H2SeO3 [P2_12_12_1] by r2SCAN+rVV10 shifted to the HSE06 gap => n∞ 1.75, electronic part of the relative permittivity (εel) 3.05, refractive index at 589 nm 1.77, zero-frequency electronic birefringence Δn(0) 0.130, birefringence value (Δn) at λ = 589 nm 0.141, V-number 43
BaZn2P2 [I4/mmm] by r2SCAN shifted to the HSE06 gap => n∞ 3.21, electronic part of the relative permittivity (εel) 10.3, refractive index at 589 nm 3.48, zero-frequency electronic birefringence Δn(0) 0.101, birefringence value (Δn) at λ = 589 nm 0.252, photon energy at which the direct absorption coefficient reaches 1 μm⁻¹ 1.03 eV
BiScSe3 [R3m] by r2SCAN shifted to the HSE06 gap + spin-orbit coupling => n∞ 3.61, electronic part of the relative permittivity (εel) 13.0, refractive index at 589 nm 4.08, zero-frequency electronic birefringence Δn(0) 0.249, birefringence value (Δn) at λ = 589 nm 0.036, photon energy at which the direct absorption coefficient reaches 1 μm⁻¹ 0.73 eV
CrPoBr [P3m1] by r2SCAN+rVV10 shifted to the HSE06 gap => n∞ 2.90, electronic part of the relative permittivity (εel) 8.43, refractive index at 589 nm 4.02, zero-frequency electronic birefringence Δn(0) 0.381, birefringence value (Δn) at λ = 589 nm 0.657, photon energy at which the direct absorption coefficient reaches 1 μm⁻¹ 1.93 eV
Rb2WI6 [I4/m] by r2SCAN+U+rVV10 shifted to the HSE06 gap => n∞ 2.40, electronic part of the relative permittivity (εel) 5.76, refractive index at 589 nm 2.14, zero-frequency electronic birefringence Δn(0) 0.406, birefringence value (Δn) at λ = 589 nm 0.175, photon energy at which the direct absorption coefficient reaches 1 μm⁻¹ 1.05 eV
BaFe2F8 [C2] by r2SCAN+U shifted to the HSE06 gap => n∞ 1.57, electronic part of the relative permittivity (εel) 2.45, refractive index at 589 nm 1.58, zero-frequency electronic birefringence Δn(0) 0.023, birefringence value (Δn) at λ = 589 nm 0.025, V-number 43
GeSb2Se4 [R-3m] by r2SCAN shifted to the HSE06 gap + spin-orbit coupling => n∞ 5.31, electronic part of the relative permittivity (εel) 28.2, refractive index at 589 nm 5.65, zero-frequency electronic birefringence Δn(0) 0.416, birefringence value (Δn) at λ = 589 nm 1.468, photon energy at which the direct absorption coefficient reaches 1 μm⁻¹ 0.65 eV
C13H14ClN3O2 [P21] by r2SCAN+rVV10 shifted to the HSE06 gap => n∞ 1.74, electronic part of the relative permittivity (εel) 3.04, refractive index at 589 nm 1.79, zero-frequency electronic birefringence Δn(0) 0.239, birefringence value (Δn) at λ = 589 nm 0.272, V-number 24
Pr2USe5 [Pnma] by r2SCAN+rVV10 shifted to the HSE06 gap => n∞ 2.88, electronic part of the relative permittivity (εel) 8.30, refractive index at 589 nm 3.26, zero-frequency electronic birefringence Δn(0) 0.164, birefringence value (Δn) at λ = 589 nm 0.451, photon energy at which the direct absorption coefficient reaches 1 μm⁻¹ 1.48 eV
Na2AgTiF8 [Cmmm] by r2SCAN shifted to the HSE06 gap => n∞ 1.57, electronic part of the relative permittivity (εel) 2.46, refractive index at 589 nm 1.62, zero-frequency electronic birefringence Δn(0) 0.189, birefringence value (Δn) at λ = 589 nm 0.254, V-number 9.0
Cs2PbZnO4 [I-4] by r2SCAN shifted to the HSE06 gap => n∞ 2.01, electronic part of the relative permittivity (εel) 4.03, refractive index at 589 nm 2.17, zero-frequency electronic birefringence Δn(0) 0.048, birefringence value (Δn) at λ = 589 nm 0.004, photon energy at which the direct absorption coefficient reaches 1 μm⁻¹ 2.42 eV
ZnV3(P2O7)2 [P2_1/c] by r2SCAN+U shifted to the HSE06 gap => n∞ 1.78, electronic part of the relative permittivity (εel) 3.15, refractive index at 589 nm 1.80, zero-frequency electronic birefringence Δn(0) 0.032, birefringence value (Δn) at λ = 589 nm 0.040, photon energy at which the direct absorption coefficient reaches 1 μm⁻¹ 3.24 eV
Rb2GeP2 [Ibam] by r2SCAN+rVV10 shifted to the HSE06 gap => n∞ 2.39, electronic part of the relative permittivity (εel) 5.69, refractive index at 589 nm 2.64, zero-frequency electronic birefringence Δn(0) 0.333, birefringence value (Δn) at λ = 589 nm 0.449, photon energy at which the direct absorption coefficient reaches 1 μm⁻¹ 2.35 eV
BaTi5O11 [P21/c] by r2SCAN shifted to the HSE06 gap => n∞ 2.23, electronic part of the relative permittivity (εel) 4.99, refractive index at 589 nm 2.31, zero-frequency electronic birefringence Δn(0) 0.060, birefringence value (Δn) at λ = 589 nm 0.065, V-number 22
BiScUO6 [P-31c] by r2SCAN shifted to the HSE06 gap => n∞ 2.22, electronic part of the relative permittivity (εel) 4.94, refractive index at 589 nm 2.31, zero-frequency electronic birefringence Δn(0) 0.109, birefringence value (Δn) at λ = 589 nm 0.108, V-number 19
tetragonal TlSe [I4/mcm] by r2SCAN+rVV10 shifted to the HSE06 gap => n∞ 3.30, electronic part of the relative permittivity (εel) 10.9, refractive index at 589 nm 3.96, zero-frequency electronic birefringence Δn(0) 0.182, birefringence value (Δn) at λ = 589 nm 0.495, photon energy at which the direct absorption coefficient reaches 1 μm⁻¹ 1.34 eV [measured: electronic permittivity 12]